PBEsol ΔSCF on r2SCAN+rVV10 geometries gives a W atom (in a molecule with no bond to the surface; bonded to 4 N) of intact adsorbed W(NtBu)2(NMe2)2 on hydroxylated α-Al2O3(0001) surface with 15.3 bridging OH groups per nm² (surface coverage 0.73 nm⁻²) (remark: not checked against measurements; less sure for a transition metal in a compound) a core-level W 4f7/2 binding-energy shift (relative to W bonded to 4 N in gaseous W(NtBu)2(NMe2)2) of -0.63 eV.